Computed values

With r2SCAN+rVV10, we obtain for a 5-layer stack of WSe2 in AbA BcB CaC AcA BaB stacking (site order: bottom to top, uppercase = anion) (remark: not checked against measurements) a ⟨φ⟩_5 − ⟨φ⟩_4 (layer averages of the electrostatic potential at the atoms, numbered from the lowest layer) of 39.7 mV and a number of electrons transferred per unit area from layer 4 to layer 5 above it of -1.34 ×10¹² cm⁻².

Calculations on a 5-layer stack of BN in Ab Bc Ca Bc Ca stacking (site order: bottom to top, uppercase = anion) with r2SCAN+rVV10 (remark: not checked against measurements) yield a ⟨φ⟩_5 − ⟨φ⟩_4 (layer averages of the electrostatic potential at the atoms, numbered from the lowest layer) of 90.2 mV and a number of electrons transferred per unit area from layer 4 to layer 5 above it of -2.98 ×10¹² cm⁻².